DFT results

Formula; System; Method; Remark; Thermodynamic threshold (T = 0 K) [eV]
the gas-phase dissociative ionization e⁻ + Nb(NtBu)Cl3 → Nb(NtBu)Cl2⁺ + Cl + 2 e⁻; -; ωB97M-V//ωB97X-D3(BJ); not checked against measurements; 12.17
gas-phase dissociative ionization e⁻ + SiHMe(OEt)2 → SiHMe(OEt) + OEt⁺ (rearranged) + 2 e⁻; -; r2SCAN-D4//ωB97X-D3(BJ); not checked against measurements; 11.17
the gas-phase dissociative ionization e⁻ + HfCl3(NH2) → HfCl2(NH2)⁺ + Cl + 2 e⁻; -; CCSD(T)//ωB97X-D3(BJ); not checked against measurements; 12.37
the gas-phase dissociative electron attachment e⁻ + AsH2(NEtMe) → AsH2⁻ + NEtMe; -; PBE0-D3(BJ)//ωB97X-D3(BJ); not checked against measurements; 0.97
the gas-phase dissociative electron attachment e⁻ + Ga(EtCp)Me2 → Ga(EtCp)Me⁻ (rearranged) + CH3; -; PBE0-D3(BJ)//ωB97X-D3(BJ); not checked against measurements; 1.51
gas-phase ion-pair formation e⁻ + Ir(acac)(C2H4) → Ir(acac)⁻ + C2H4⁺ + e⁻; acac: acetylacetonato; r2SCAN-D4//ωB97X-D3(BJ); "not checked against measurements; a ground state's spin is unsure"; 12.03
gas-phase dissociative ionization e⁻ + nHexNH2 → CH3CH2CH2CH2CH2CHNH2⁺ + H + 2 e⁻; parent molecule: hexylamine; CCSD(T)//ωB97X-D3(BJ); -; 9.39
the gas-phase dissociative electron attachment e⁻ + ZrCl3(NEtMe) → ZrCl3 + NEtMe⁻; -; ωB97M-V//ωB97X-D3(BJ); not checked against measurements; 3.27
gas-phase dissociative ionization e⁻ + AcOMe → OAc⁺ (rearranged) + CH3 + 2 e⁻; parent molecule: methyl acetate; B2GP-PLYP-D3(BJ)//ωB97X-D3(BJ); this method's mean absolute error is over its lab check's limit; 11.23
the gas-phase dissociative ionization e⁻ + SiH2(OMe)2 → SiH(OMe)2⁺ + H + 2 e⁻; -; CCSD(T)//ωB97X-D3(BJ); not checked against measurements; 10.37
gas-phase ion-pair formation e⁻ + iPrNH2 → CH3CHNH2⁺ + CH3⁻ + e⁻; parent molecule: isopropylamine; r2SCAN-D4//ωB97X-D3(BJ); not checked against measurements; 9.03
gas-phase electron-impact dissociative ionization e + WFCl2 → WFCl⁺ + Cl + 2e; -; CCSD(T)//ωB97X-D3(BJ); not checked against measurements; 12.42
gas-phase dissociative electron attachment e⁻ + Et2S2 → CH3CHSSCH2CH3⁻ + H; parent molecule: diethyl disulfide; PBE0-D3(BJ)//ωB97X-D3(BJ); not checked against measurements; 2.37
polar dissociation of an isolated CHClBr2 molecule to CHClBr⁺ and Br⁻ by electron impact; -; CCSD(T)//ωB97X-D3(BJ); not checked against measurements; 7.41
gas-phase dissociative electron attachment e⁻ + GeCl3(NEt2) → GeCl3⁻ + NEt2; -; r2SCAN-D4//ωB97X-D3(BJ); not checked against measurements; -1.00
gas-phase DEA reaction MoCl(OH) + e⁻ → Mo(OH)⁻ + Cl; -; ωB97M-V//ωB97X-D3(BJ); not checked against measurements; 3.53
the gas-phase dissociative electron attachment e⁻ + GeMe3(SMe) → GeMe2(SMe)⁻ + CH3; -; ωB97M-V//ωB97X-D3(BJ); not checked against measurements; 1.60
the gas-phase dissociative ionization e⁻ + TiCl3(StBu) → TiCl3 + StBu⁺ (rearranged) + 2 e⁻; -; r2SCAN-D4//ωB97X-D3(BJ); not checked against measurements; 9.22
gas-phase electron-impact dissociative ionization e + RhHCl → RhH⁺ + Cl + 2e; -; CCSD(T)//ωB97X-D3(BJ); not checked against measurements; 11.57
gas-phase dissociative electron attachment e⁻ + GeHMe2Cl → GeHMeCl + CH3⁻; -; B2GP-PLYP-D3(BJ)//ωB97X-D3(BJ); not checked against measurements; 3.42
gas-phase electron-impact dissociative ionization e + RuH2F → RuHF⁺ + H + 2e; -; CCSD(T)//ωB97X-D3(BJ); "not checked against measurements; a species has a lower, rearranged form"; 11.27
NH2⁻ formation from gaseous MgF(NH2) by electron-induced ion-pair dissociation, leaving MgF⁺; -; r2SCAN-D4//ωB97X-D3(BJ); not checked against measurements; 10.65
gas-phase dissociative electron attachment e⁻ + TaMe4 → TaMe3⁻ + CH3; -; ωB97M-V//ωB97X-D3(BJ); "not checked against measurements; a structure keeps a stray imaginary mode; a ground state's spin is unsure"; 2.84
gas-phase DEA reaction MoO2ClI + e⁻ → MoO2Cl⁻ + I; -; ωB97M-V//ωB97X-D3(BJ); "not checked against measurements; unsure, as CCSD(T) disagrees; a ground state's spin is unsure"; 0.07
gas-phase ion-pair formation e⁻ + TiCp2Me2 → TiCp2Me⁺ + CH3⁻ + e⁻; -; ωB97M-V//ωB97X-D3(BJ); not checked against measurements; 7.97
the gas-phase dissociative ionization e⁻ + Mo(O)EtCl → MoEtCl⁺ + O + 2 e⁻; -; CCSD(T)//ωB97X-D3(BJ); "not checked against measurements; some of this molecule's thresholds have a large triples correction; a ground state's spin is unsure"; 14.24
gas-phase dissociative electron attachment e⁻ + NHMe → NMe + H⁻; parent molecule: methylaminyl radical; r2SCAN-D4//ωB97X-D3(BJ); not checked against measurements; 2.82
reaction ZrCl3(NC4H8)(g) + e⁻ → ZrCl3(g) + NC4H8⁻(g); ligand: pyrrolidino; B2GP-PLYP-D3(BJ)//ωB97X-D3(BJ); not checked against measurements; 3.47
the gas-phase dissociative electron attachment e⁻ + SiCl3I → SiCl2I + Cl⁻; -; r2SCAN-D4//ωB97X-D3(BJ); not checked against measurements; 0.82
gas-phase DEA reaction PH(OH) + e⁻ → P(OH)⁻ + H; -; ωB97M-V//ωB97X-D3(BJ); not checked against measurements; 2.53
the gas-phase dissociative electron attachment e⁻ + SnH(NH2)3 → SnH(NH2)2 + NH2⁻; -; PBE0-D3(BJ)//ωB97X-D3(BJ); not checked against measurements; 2.46
gas-phase ion-pair formation e⁻ + SnCl3(OMe) → SnCl2(OMe)⁺ + Cl⁻ + e⁻; -; r2SCAN-D4//ωB97X-D3(BJ); not checked against measurements; 8.32